Cr4Ru8Be3Sn (Pm-3m) / PBEsol / enthalpy of formation: -0.04 eV atom⁻¹